DFT results

[DFT (r2SCAN)] tetragonal TaFe₂Pd₉ (P4/mmm, No. 123): EFG Vzz (Ta) = -1.85 ×10²¹ V/m², (Vxx − Vyy)/Vzz at the Ta site = 0.11, magnitude of e²qQ/h at the Ta site = 142 MHz, highest NQR transition frequency for Ta = 30.4 MHz, EFG Vzz (Fe) = 0.47 ×10²¹ V/m², (Vxx − Vyy)/Vzz at the Fe site = 0.12
[DFT (r2SCAN)] orthorhombic ThNiCd (Cmcm, No. 63): EFG Vzz (Th) = -12.3 ×10²¹ V/m², (Vxx − Vyy)/Vzz at the Th site = 0.97, magnitude of e²qQ/h at the Th site = 923 MHz, highest NQR transition frequency for Th = 246 MHz, EFG Vzz (Ni) = 6.89 ×10²¹ V/m², (Vxx − Vyy)/Vzz at the Ni site = 0.35
[DFT (r2SCAN)] hexagonal La₃RhCu₂In₃ (P6̄2m, No. 189): EFG Vzz (La) = 9.49 ×10²¹ V/m², (Vxx − Vyy)/Vzz at the La site = 0.19, magnitude of e²qQ/h at the La site = 47.3 MHz, highest NQR transition frequency for La = 10.1 MHz, EFG Vzz (Rh) = -6.13 ×10²¹ V/m², (Vxx − Vyy)/Vzz at the Rh site = 0.00
[DFT (r2SCAN)] rhombohedral K₂RuW₃O₁₂ (R3̄m, No. 166): EFG Vzz (K) = -0.137 ×10²¹ V/m², (Vxx − Vyy)/Vzz at the K site = 0.28, magnitude of e²qQ/h at the K site = 0.199 MHz, highest NQR transition frequency for K = 0.101 MHz, EFG Vzz (Ru) = 18.9 ×10²¹ V/m², (Vxx − Vyy)/Vzz at the Ru site = 0.10
[r2SCAN+rVV10] orthorhombic PuBr₃Cl (Imma, No. 74): EFG Vzz (Cl) = -7.10 ×10²¹ V/m², (Vxx − Vyy)/Vzz at the Cl site = 0.34, magnitude of e²qQ/h at the Cl site = 14.0 MHz, highest NQR transition frequency for Cl = 7.15 MHz
[DFT (r2SCAN)] trigonal AgIrVO₆ (P3̄1c, No. 163): EFG Vzz (Ag) = 2.31 ×10²¹ V/m², (Vxx − Vyy)/Vzz at the Ag site = 0.50, EFG Vzz (V) = 2.32 ×10²¹ V/m², (Vxx − Vyy)/Vzz at the V site = 0.38, magnitude of e²qQ/h at the V site = 2.92 MHz, highest NQR transition frequency for V = 0.615 MHz
[r2SCAN+U] ε-titanium(II) oxide: EFG Vzz (O) = -1.28 ×10²¹ V/m², (Vxx − Vyy)/Vzz at the O site = 0.77, magnitude of e²qQ/h at the O site = 0.792 MHz, highest NQR transition frequency for O = 0.218 MHz
[DFT (r2SCAN)] cubic ZrCo₄Sn (F4̄3m, No. 216): EFG Vzz (Zr) = 0.00 ×10²¹ V/m², EFG Vzz (Co) = -5.94 ×10²¹ V/m², (Vxx − Vyy)/Vzz at the Co site = 0.00, magnitude of e²qQ/h at the Co site = 60.3 MHz, highest NQR transition frequency for Co = 12.9 MHz, EFG Vzz (Sn) = 0.00 ×10²¹ V/m²
[DFT (r2SCAN)] Au9InBi2 (P-1): EFG Vzz (In) = -18.7 ×10²¹ V/m², (Vxx − Vyy)/Vzz at the In site = 0.37, magnitude of e²qQ/h at the In site = 349 MHz, highest NQR transition frequency for In = 57.5 MHz, EFG Vzz (Bi) = 13.8 ×10²¹ V/m², (Vxx − Vyy)/Vzz at the Bi site = 0.25
[DFT (r2SCAN)] Ni3Rh2Pt3 (Immm): EFG Vzz (Rh) = -1.56 ×10²¹ V/m², (Vxx − Vyy)/Vzz at the Rh site = 0.78
[r2SCAN+U+rVV10] monoclinic Mn₅VCl₁₂ (C2/m, No. 12): EFG Vzz (V) = 0.01 ×10²¹ V/m², (Vxx − Vyy)/Vzz at the V site = 0.25, magnitude of e²qQ/h at the V site = 0.012 MHz, highest NQR transition frequency for V = 0.003 MHz
[DFT (r2SCAN)] tetragonal VMnAl (I4mm, No. 107): EFG Vzz (V) = 1.09 ×10²¹ V/m², (Vxx − Vyy)/Vzz at the V site = 0.00, magnitude of e²qQ/h at the V site = 1.37 MHz, highest NQR transition frequency for V = 0.294 MHz, EFG Vzz (Mn) = -1.11 ×10²¹ V/m², (Vxx − Vyy)/Vzz at the Mn site = 0.00
[r2SCAN+rVV10] orthorhombic SrBi₂S₄ (Pnma, No. 62): EFG Vzz (Sr) = 1.31 ×10²¹ V/m², (Vxx − Vyy)/Vzz at the Sr site = 0.89, magnitude of e²qQ/h at the Sr site = 9.68 MHz, highest NQR transition frequency for Sr = 1.50 MHz
[r2SCAN+U+rVV10] C6H13Cl2Fe2NO11 (Cc): EFG Vzz (N) = 1.76 ×10²¹ V/m², (Vxx − Vyy)/Vzz at the N site = 0.30, magnitude of e²qQ/h at the N site = 0.869 MHz, highest NQR transition frequency for N = 0.716 MHz
[r2SCAN+U] CaCu3(P2O7)2 (P21/c): EFG Vzz (Ca) = -4.39 ×10²¹ V/m², (Vxx − Vyy)/Vzz at the Ca site = 0.51, magnitude of e²qQ/h at the Ca site = 4.33 MHz, highest NQR transition frequency for Ca = 0.903 MHz
[DFT (r2SCAN)] orthorhombic La₆Mg₅Bi (Cmmm, No. 65): EFG Vzz (Bi) = -11.2 ×10²¹ V/m², (Vxx − Vyy)/Vzz at the Bi site = 0.46, magnitude of e²qQ/h at the Bi site = 114 MHz, highest NQR transition frequency for Bi = 18.7 MHz
[r2SCAN+rVV10] monoclinic CaC₂O₄N₄H₆ (P2₁/c, No. 14): EFG Vzz (Ca) = -1.91 ×10²¹ V/m², (Vxx − Vyy)/Vzz at the Ca site = 0.71, magnitude of e²qQ/h at the Ca site = 1.89 MHz, highest NQR transition frequency for Ca = 0.383 MHz
[r2SCAN+rVV10] triclinic C₁₂H₁₄N₂OS (P1̄, No. 2): EFG Vzz (O) = -14.7 ×10²¹ V/m², (Vxx − Vyy)/Vzz at the O site = 0.24, magnitude of e²qQ/h at the O site = 9.08 MHz, highest NQR transition frequency for O = 2.69 MHz, EFG Vzz (S) = -21.9 ×10²¹ V/m², (Vxx − Vyy)/Vzz at the S site = 0.83
[r2SCAN+rVV10] triclinic C₁₄H₁₁ClN₄O₂S (P1̄, No. 2): EFG Vzz (S) = 6.11 ×10²¹ V/m², (Vxx − Vyy)/Vzz at the S site = 0.31, magnitude of e²qQ/h at the S site = 10.3 MHz, highest NQR transition frequency for S = 5.21 MHz, EFG Vzz (Cl) = 35.5 ×10²¹ V/m², (Vxx − Vyy)/Vzz at the Cl site = 0.15
[DFT (r2SCAN)] trigonal CaZrTeO₆ (P3̄1c, No. 163): EFG Vzz (Ca) = 0.04 ×10²¹ V/m², (Vxx − Vyy)/Vzz at the Ca site = 0.00, magnitude of e²qQ/h at the Ca site = 0.039 MHz, highest NQR transition frequency for Ca = 0.008 MHz, EFG Vzz (Zr) = 9.55 ×10²¹ V/m², (Vxx − Vyy)/Vzz at the Zr site = 0.00
[r2SCAN+rVV10] ThTe3 (P21/m): EFG Vzz (Th) = 5.45 ×10²¹ V/m², (Vxx − Vyy)/Vzz at the Th site = 0.98, magnitude of e²qQ/h at the Th site = 410 MHz, highest NQR transition frequency for Th = 109 MHz
[DFT (r2SCAN)] La4CuIn12 (Im-3m): EFG Vzz (La) = 5.47 ×10²¹ V/m², (Vxx − Vyy)/Vzz at the La site = 0.00, magnitude of e²qQ/h at the La site = 27.2 MHz, highest NQR transition frequency for La = 5.84 MHz, EFG Vzz (Cu) = 0.00 ×10²¹ V/m²
[r2SCAN+rVV10] orthorhombic Cs₂KNaSe₂ (Ibam, No. 72): EFG Vzz (Se) = 3.51 ×10²¹ V/m², (Vxx − Vyy)/Vzz at the Se site = 0.70
[DFT (r2SCAN)] monoclinic Fe₅Co₂ (C2/m, No. 12): EFG Vzz (Co) = -1.48 ×10²¹ V/m², (Vxx − Vyy)/Vzz at the Co site = 0.09, magnitude of e²qQ/h at the Co site = 15.0 MHz, highest NQR transition frequency for Co = 3.22 MHz